First-principles data

The reaction Ti-O + H2O → Ti-OH + H-O of one molecule with one Ti-O bond in a-TiO$_2$ (one representative bond, d(Ti–O) = 2.02 Å, forming ∠Ti–O–Ti = 101° and 138°, attacked Ti bound to 6 O, leaving O to 3 Ti) was studied in r2SCAN+rVV10 (remark: barely checked against measurements; a learned potential made the glass; other bonds change too; probably about 0.2 eV too low, to judge by coupled cluster on molecules; the search is unsure in glasses with a metal; includes the molecule's move from another atom, where it may react more easily; the attacked bond doesn't fully break; a higher saddle may lie on the way), where its activation energy relative to the molecule's lowest-energy state next to the bond equals 0.48 eV.

Within HSE06-D3(BJ)//r2SCAN+rVV10, the reaction O-H* + Hf(NEtMe)4 → O-Hf(NEtMe)3* + HNEtMe (first ligand exchange) on hydroxylated monoclinic ZrO2(001), with 7.5 bridging OH per nm² (1.07 nm² surface cell) (remark: r2SCAN+rVV10 missed its lab check on barriers; crowded by its periodic images) is found to have an activation energy from the adsorbed state of 0.06 eV, a transition state energy E$_{TS}$ referenced to the non-interacting reactants of -2.43 eV and a reverse energy barrier from the product state before desorption of 0.26 eV.

Within HSE06-D3(BJ)//r2SCAN+rVV10, the reaction O-H* + SiMe3(NMe2) → O-SiMe3* + HNMe2 (SiMe3(NMe2) = (dimethylamino)trimethylsilane) on hydroxylated SiO$_2$(101) in the α-cristobalite phase with 4.9 single (Q³) silanol sites per nm² (1.63 nm² surface unit cell) (remark: r2SCAN+rVV10 missed its lab check on barriers) is found to have an activation barrier from the adsorbed state of 0.63 eV and a ΔE$_{TS}$ (vs. separated reactants) of -0.42 eV.

The reaction Hf-N + H2O → Hf-OH + H-N of one molecule with one Hf-N bond in a-Hf$_2$Si$_2$O$_5$N$_2$ (at the bond with the lowest TS energy found) was studied in r2SCAN+rVV10 (remark: barely checked against measurements; a learned potential made the glass; probably about 0.2 eV too low, to judge by coupled cluster on molecules; the search is unsure in glasses with a metal; the attacked bond doesn't fully break; includes the molecule's move from another atom, where it may react more easily), where its activation energy relative to the molecule's lowest-energy state next to the bond equals 0.15 eV.

The reaction Hf(NEtMe)4 → HfC12H32N4(H)* (in which the surface's O-H bond parts, with what it took from the surface in brackets; Hf(NEtMe)4 = tetrakis(ethylmethylamido)hafnium) at a full inhibitor layer of trimethoxy(propyl)silane (bound by Si(nPr)(OMe)3 + H* → SiC5H13O2* + CH4O; 2.5 per nm²), less one molecule per cell, on a-HfO$_2$ (6.7 OH/nm²) (1.19 nm² surface unit cell) was studied in HSE06-D3(BJ)//r2SCAN+rVV10 (remark: not checked against measurements; crowded by its periodic images; one patch of a glass that a learned potential made), where its activation barrier from the adsorbed state equals 0.52 eV.

The reaction Cl* + SiH4 → H* + SiH3Cl on chlorine-passivated Si$_{0.5}$Ge$_{0.5}$(100)-(2×1) surface with a single Cl on every dimer atom (1.22 nm² surface unit cell) was studied in ωB97M-V//r2SCAN+rVV10 (remark: r2SCAN+rVV10 missed its lab check on barriers; one random arrangement of the alloy), where its activation barrier from the adsorbed state equals 1.34 eV and its ΔE$_{TS}$ (vs. separated reactants) equals 1.18 eV.

Within r2SCAN+rVV10, the etch step HCl(g) → Cl (on 2 Ru) + H (on 2 Ru) (HCl breaking its H-Cl bond) on (110)-oriented RuAl with a clean surface (surface unit cell of 1.00 nm²) (remark: not checked against measurements; no saddle was found; r2SCAN+rVV10's magnetism here may be an artefact; the barrier from the intact adsorbed state is unknown) is found to have a ΔE‡ relative to the initial state of 0.00 eV.

The reaction benzotriazole → C6H4N3* + H* (by N-H scission) on a-Al$_2$O$_3$ (7.2 OH/nm²) (1.11 nm² surface unit cell) was studied in r2SCAN+rVV10 (remark: this method missed its lab check on barriers; a higher saddle may lie on the way; includes a surface proton's move; one patch of a glass that a learned potential made; other bonds change too; the slab has a lower form), where its activation barrier from the adsorbed state equals 0.54 eV.

Within r2SCAN+rVV10, the etch step H2O2(g) → H2O (near the surface, with no covalent bond to it) + O (on its neighbour Si and the site's own Si), with the surface's Si-Si (the named bond) parted (the first reaction of H2O2 near the Si-Si back bond of (*Si)SiF3; once the site has reacted with 2 HF) on Si(100)(2×1)-H, one H atop each dimer atom (surface unit cell of 1.18 nm²) (remark: this method missed its lab check on barriers; another bond may react more easily) is found to have an activation energy from the adsorbed state of 0.54 eV, an apparent activation barrier relative to the separated reactants of 0.17 eV, an E$_a$,rev of 5.89 eV and an overall barrier (largest rise from any state to a later one) of 0.54 eV.

The reaction Ta-N + H2O → Ta-OH + H-N of one molecule with one Ta-N bond in a-Ta$_3$N$_5$ (one scissile bond of 2.06 Å selected for a low-lying transition state, with 6 N around the target Ta and 3 Ta around the leaving N, whose other bonds are at 103° and 119° to it) was studied in r2SCAN on r2SCAN+rVV10 geometries (remark: barely checked against measurements; a learned potential made the glass; other bonds change too; probably about 0.2 eV too low, to judge by coupled cluster on molecules; the search is unsure in glasses with a metal; includes the molecule's move from another atom, where it may react more easily; the attacked bond doesn't fully break), where its activation energy relative to the molecule's lowest-energy state next to the bond equals 0.33 eV.

Within rev-vdW-DF2//r2SCAN+rVV10, the reaction N2(g) → N2* (addition to dangling bonds; one N atom bonds to each site) at two neighbouring atoms of a step's edge (bare C and bare C) on 4H-SiC(0001) with single-bilayer steps and hydrogen passivation everywhere but the reaction site (surface cell area 2.62 nm²) (remark: r2SCAN+rVV10 missed its lab check on barriers; a spin crossing wasn't calculated; its electronic state is in doubt) is found to have an activation energy from the adsorbed state of 0.91 eV, a relative energy of the transition state (zero = separated reactants) of 0.79 eV, an activation energy of the reverse reaction starting from an intermediate of 0.82 eV and an overall energy barrier (largest rise from any state to a later one) of 0.91 eV.

The reaction GaCH3(g) + H* → GaH(CH3)* (insertion in a surface bond) at a surface Ga atom on H-covered GaN(0001) (H on three top atoms in four, 1.05 nm² cell) was studied in RPBE//r2SCAN+rVV10 (remark: not checked against measurements), where its activation energy from the adsorbed state equals 1.36 eV and its relative energy of the transition state (zero = separated reactants) equals -0.20 eV.